DFT results

We ran r²SCAN+rVV10 on the reaction O-H* + Hf(MeCp)2Me(OMe) → O-Hf(MeCp)2Me* + MeOH (Hf(MeCp)2Me(OMe) = methoxo(methyl)bis(methylcyclopentadienyl)hafnium) on native oxide of molybdenum, modeled as amorphous MoO3 with 4.1 OH per nm² (1.46 nm² cell) (remark: not checked against measurements; one patch of a glass that a learned potential made) and found that its ΔE, separated reactants → separated products is -1.11 eV. We ran optB88-vdW//rev-vdW-DF2 on the reaction Al(CH3CH(CH2)CH3)2(iPr-amd)* → Al(CH3CH(CH2)CH3)(iPr-amd)* + CH3CH(CH2)CH3* on Al/Ni-terminated NiAl(110) (iPr-amd: N,N'-diisopropylacetamidinate) (remark: the same calculation in rev-vdW-DF2 missed its lab check) and found that its activation barrier relative to the adsorbed reactant is 1.00 eV and its transition-state energy referenced to the vapor-phase reactant is -0.34 eV. We ran r²SCAN with semicore states on an In atom (bonded to 6 O at 2.07 to 2.41 Å) in amorphous In-Ga-Zn oxide (In:Ga:Zn = 3:2:1) (defect-free, quenched sample 2) (remark: such values missed their lab check, which had only other elements; a learned potential made the glass) and found that its C_Q (e²qQ/h) of ¹¹⁵In is 293 MHz. When a surface O atom (bonded to Hf, and to Hf of the adsorbate; accepting an H bond from O; level with the adsorbate-free surface's top heavy atom) beside the adsorbed product of the step O-Hf(NEtMe)3* + O3 → O-Hf(NEtMe)2(NMeCHMe-OOOH)* (earlier: Hf(NEtMe)4 binds at O-H and loses NEtMe as HNEtMe) on OH-terminated m-HfO2(-111) (terminal OH: 2.3 nm⁻², bridging OH: 2.3 nm⁻²) (coverage 0.76 per nm²) is calculated with PBEsol ΔSCF on r²SCAN+rVV10 geometries (remark: its lab check passed, but had no case like this; the product may have lower forms), the O 1s binding energy (referenced to the vacuum level of the adsorbate-free surface, calibrated to one measured line) is 535.23 eV and the O 1s binding energy shift relative to the substrate peak is -0.12 eV. When the fourth intermediate in the aqueous cleavage of the Si-N bond of SiF3-NHSiH3 (a cluster model of silicon nitride) by water (helped by H2SO4) (3 further explicit waters, etchant at 1 mol/L, its parts already together, associative path; at this point: adduct) is calculated with ωB97M-V/SMD//B3LYP-D4, the WBI(Si–N_leaving) is 0.44, the IAO atomic charge at the Si centre is 1.94 e and the IAO-derived partial atomic charge on the N being displaced is -0.93 e. When the gas-phase addition Ta((CH3)3CN)(N(CH3)2)3 + SiH4 → TaH(SiH3NC(CH3)3)(N(CH3)2)3 is calculated with PBE0-D3(BJ)//ωB97X-D3(BJ) (remark: not checked against measurements), the Δ‡H at 298 K (singlet PES, referenced to separated reactants) is 33.6 kJ mol⁻¹. We ran scalar-relativistic MP2 on a two-atom system of uncharged Ni and Os in free space (lowest electronic state found, head-on collision, by centre-of-mass energy) (remark: not checked against measurements; lacks spin-orbit coupling, which matters here) and found that its minimum approach distance at an energy of 30 eV is 1.289 Å and its minimum approach distance at an energy of 100 eV is 1.067 Å. When gaseous MgEt2 (name: diethylmagnesium) is calculated with ωB97X-D3(BJ), the zero-point energy is 3.476 eV.